1. Gd3YO6 [R-3]: r²SCAN zz component of the Gd electric-field-gradient tensor in its principal axis system -16.5 ×10²¹ V/m², η_Q(Gd) 0.48, Gd quadrupolar coupling constant C_Q (absolute value) 505 MHz, highest Gd NQR frequency 262 MHz